Crystal, Symmetry, Theory, Computed max. energy gap near E_F [eV], Computed E_LUMO − E_HOMO [eV]
zirconium nitride iodide (ZrNI), R-3m, hybrid DFT (HSE06), 1.558, 1.558